monoclinic Hg2AsF6 [C2/m, No. 12] by r²SCAN+rVV10 => average net Bader charge per Hg atom 0.48 e, average net Bader charge per As atom 3.25 e, average net Bader charge per F atom -0.70 e
LaZnGe [P63/mmc] by DFT-r2SCAN => CIE L* 74, colour parameter a* 5, yellowness (b*) 2, chroma C* 5
monoclinic C10H14Cl2F5N3Ti [C2/c, No. 15] by r²SCAN+rVV10 => first-neighbor distance r(N–H) 1.02 Å, first-neighbor distance r(H–C) 1.09 Å, first-neighbor distance r(C–F) 1.33 Å, first-neighbor distance r(N–C) 1.35 Å, first-neighbor distance r(N–Ti) 1.72 Å, first-neighbor distance r(Ti–Cl) 2.34 Å
trigonal Ba2(OH)2IBr [P3m1, No. 156] by DFT-r2SCAN => energy separation between the two highest valence bands 0.00 eV
Sr4N2Cl5 [Immm] by r²SCAN+rVV10 => N 2p electron count per atom (filled states) 4.0, occupied N 2p band center relative to the valence band maximum -4.32 eV, Cl 3p electron count per atom (filled states) 5.7, occupied Cl 3p band center relative to the valence band maximum -5.03 eV
triclinic NiSnOS [P-1, No. 2] by DFT-r2SCAN => band gap pressure coefficient -18.7 meV/GPa, calculated band gap volume deformation potential 0.56 eV, calculated volume deformation potential of the minimum direct band gap -0.67 eV, logarithmic volume derivative of the magnetic moment 0.25, bulk modulus −V(∂P/∂V) 30.0 GPa
tetragonal LaAuN [P4/nmm, No. 129] by DFT-r2SCAN => real part of the dielectric function at 633 nm 6.0, ε2 at 633 nm 10
NiPdPtZn [I-4m2] by DFT-r2SCAN => ρλ product along the least favorable axis 11.3 ×10⁻¹⁶ Ω m², spin polarisation of the current 62 %
orthorhombic MgNiGa2 [Cmcm, No. 63] by DFT-r2SCAN => bulk modulus 95 GPa
Hf3Zr3IrBi2 [P-62m] by DFT-r2SCAN => D(EF) 0.59 per eV per atom
hexagonal Zr2Mn3Al [P6_3/mmc, No. 194] by DFT-r2SCAN => absorptive part of the interband relative permittivity at 3 eV 14, absorptive part of the interband relative permittivity at 5 eV 7.6
tetragonal FePd6Au [P4/mmm, No. 123] by DFT-r2SCAN => formation energy -0.12 eV per atom